Calculated properties

At the DFT (PBE) level, Ag₃Pb (Pm3̄m) shows a transverse speed of sound in a polycrystal of 1.171 km/s and an elastic Debye temperature of 143.8 K.